Calculated properties

TlTiB2O5F (Cc) by r2SCAN -> D_calc 4.64 g cm⁻³, cohesive energy Ec 6.08 eV atom⁻¹